monoclinic V2Au intermetallic in No. 12, -2.4% [001] uniaxial strain, lateral dimensions fixed; r²SCAN; nearest-neighbor distance averaged over all atoms 2.535 angstrom; min. Au–1NN distance 2.700 angstrom; d_max from Au to its first coordination shell 3.223 angstrom
tetragonal Ag2HgGeSe4 in No. 121; PET-OMAD-S (machine-learned potential); ΔE_f -0.2 eV/atom